Computed values

- ScIn$_{2}$B$_{2}$N$_{5}$ (No. 160): HSE06 hybrid DFT theoretical band gap 1.78 eV
- Cu$_{2}$CdSiS$_{2}$Te$_{2}$ (No. 5): r2SCAN meta-GGA theoretical band gap 0.98 eV
- Hf$_{4}$B$_{2}$GeZn (No. 187), same cell size and shape as Hf$_{4}$C$_{2}$GeZn: r2SCAN+SOC theoretical band gap 0.00 eV
- VPt$_{3}$ (No. 194), magnetic ordering: ferromagnetic: HSE06 hybrid DFT theoretical band gap 0.00 eV